Computed values

## SiO₂(101) (α-cristobalite, 4.9 single silanols/nm²), loss peak (mostly the O-H stretch of weakly hydrogen-bonded OH bonded to Si; the higher in wavenumber of 2 such) in the infrared difference spectrum (after less before, reacting groups only, field normal to the surface, 20 cm-1 line width) of the step O-HfCl3* + Me2NNH2 → O-HfCl2(NHNMe2)* + HCl (earlier: HfCl4 binds at O-H and loses Cl as HCl), 1.6 nm² cell
r2SCAN+rVV10 results
remark: such values missed their lab check in r2SCAN+rVV10; the product may have lower forms
harmonic vibrational frequency: 3776 cm-1